Calculated properties

Within GGA-PBE, the (11-20) surface plane of CuPt-ordered InGaSb2 (R3m) (4.5 Å thick film) is found to have a theoretical band gap of 1.01 eV. Experimentally, bulk Ga0.5In0.5Sb (alloy, F-43m) has a band gap of 0.43 eV.